DFT results

crystal & space group & measured & theory & remark & ΔH$_{f}$ [eV atom⁻¹] \\
\hline
tetragonal MoRu$_{5}$CoAl$_{5}$ & I-4m2 & - & hybrid DFT (HSE06) & doubtful: it includes the strain energy of another functional's geometry & -0.73 \\
tetragonal Sc$_{5}$Sb$_{4}$Se & I4/m & - & PET-OMAD-S (machine-learned potential) & - & -1.15 \\
tetragonal TiNbGa$_{2}$As$_{2}$ & P4mm & - & DFT (r2SCAN) & - & -0.52 \\
TaW3S5Se3 & Cm & - & vdW-DF-cx & doubtful: it includes the strain energy of another functional's geometry & -0.91 \\
hexagonal Ti$_{4}$AlGeC$_{2}$ & P-6m2 & - & PET-OMat-S (machine-learned potential) & - & -0.79 \\
monoclinic Mn$_{2}$TaS$_{4}$ & C2/m & - & TM & doubtful: it includes the strain energy of another functional's geometry & -0.77 \\
LaPdSn2 & Cmcm & - & hybrid DFT (HSE06) & - & -0.94 \\
tetragonal Sr$_{2}$CaAl$_{7}$ & P-4m2 & - & DFT (r2SCAN) & - & -0.20 \\
rhombohedral TaWCo$_{9}$Cu & R3m & - & SevenNet-0 (machine-learned potential) & - & 0.00 \\
tetragonal ordered Rb$_{1.5}$Na$_{0.5}$S & P-4m2 & - & DFT (r2SCAN) & - & -1.16 \\
LiAl2B6 & P6/mmm & - & PET-OMAD-S (machine-learned potential) & - & -0.14 \\
orthorhombic SbNO$_{2}$Cl$_{6}$ & Cmmm & - & DFT (r2SCAN) & doubtful: it includes the strain energy of another functional's geometry & -0.48 \\
La2FeZnO6 & R-3 & - & DFT (PBEsol) & doubtful & -2.52 \\
Y3TaCo8 & R3m & - & SevenNet-l3i5 (machine-learned potential) & - & -0.16 \\
cubic LaLuMn$_{2}$Al$_{6}$ & Fm-3m & - & DFT (LDA) & - & -0.25 \\
rhombohedral Ru$_{2}$AgSn$_{4}$ & R-3m & - & DFT (r2SCAN) & - & 0.02 \\
Sc4P2Se3 & C2/m & - & DFT (r2SCAN) & - & -1.68 \\
tetragonal Ca$_{2}$Ag & I4/mcm & - & PET-OMAD-S (machine-learned potential) & - & -0.22 \\
BaTeF6 & C2 & - & AM05 & doubtful: it includes the strain energy of another functional's geometry & -2.77 \\
tetragonal Cr$_{2}$N & I4$_{1}$/amd & Cr2N (P-31m): formation enthalpy -125.52 kJ/mol (298 K) & DFT (LDA) & - & -0.60 \\
monoclinic C$_{14}$H$_{18}$Ag$_{2}$Cl$_{4}$As$_{2}$ & C2/m & - & r²SCAN+D3(BJ) & - & -0.10 \\
hexagonal Nb$_{3}$Zr$_{3}$VBi$_{2}$ & P-62m & - & AM05 & doubtful: it includes the strain energy of another functional's geometry & -0.10 \\
hexagonal MgYCu$_{2}$ & P6$_{3}$/mmc & - & hybrid DFT (HSE06) & doubtful: it includes the strain energy of another functional's geometry & -0.22 \\
orthorhombic NaCuS & Cmcm & - & DFT (PBEsol) & - & -0.68 \\